First-principles data

amorphous SiO2 surface with a coverage of 4.1 OH/nm², etch step (*O)SiF3 + PF5(g) → *OPF4 + SiF4(g) (PF5 breaking the last Si-O back bond; once the site has reacted with 2 HF), at the Si that starts bonded to F at 1.56, F at 1.57, F at 1.57 and O at 1.60 Å, whose 1.60 Å bond breaks, 1.45 nm² cell by r2SCAN+rVV10 (remark: one patch of a glass that a learned potential made; one site of one small amorphous model; the surface is metastable, as it has a lower form; so low a frequency is only rough) → lower bound on the imaginary frequency of the transition state 81 cm-1